Computed values

CoIn6Bi2 (P-62m), (10-10) surface, 6.9 Å film by r2SCAN+rVV10 → E$_{surf}$ 0.50 J/m²
ordered Rb$_{0.8}$K$_{0.2}$F (I4/m, #87), strontium replacing rubidium (Sr$_{\mathrm{Rb}}$), 1 in 12 by BEEF-vdW (remark: doubtful: it includes the strain energy of another functional's geometry) → energy of substitution 0.07 eV
CrIr$_{3}$ (111) surface (Pm-3m, #221), 4.4 Å film by BLYP → density of states N(E) averaged over approximately E$_{F}$ ± 0.2 eV 1.493 states/eV per atom, highest spin moment of any atom 1.630 μB
RbAuSeS$_{2}$ (C2/c, #15) by HSE → unit cell dimension a 6.553 Å, unit-cell edge length b 13.07 Å, unit-cell edge length c 7.592 Å, density ρ 4.450 g/cm^3, average nearest-neighbour interatomic distance 2.465 Å, β angle of the conventional unit cell 102.4 °